| Formula | Space group | Theory | Result |
|---|---|---|---|
| La3BiO6 | Ia-3 | r2SCAN | shear modulus G 41 GPa; Young's modulus E 110 GPa |
| rhombohedral Sc2BiSe | R-3m | r2SCAN | √⟨v_F²⟩ 4.78 10⁵ m/s; plasma energy along the a direction 3.97 eV; b-axis plasma frequency 3.97 eV; ħω_p,c 2.89 eV |